Crystal & Symmetry & Functional & Remark & Excess enthalpy over a mechanical mixture of P42/mnm SnO2 and P42/mnm TiO2 [meV per atom] \\
\hline
orthorhombic Ti3SnO8 & Immm, #71 & PBEsol & doubtful: the cell and its end members may not have kept one structure & 28.56 \\